CdMgSi<sub>2</sub>As<sub>4</sub> (space group I-4, #82); HSE; theoretical band gap: 1.87 eV
tetragonal barium strontium beryllium nitride (BaSrBe4N4) (space group P4/mbm, no. 127); HSE; theoretical band gap: 2.60 eV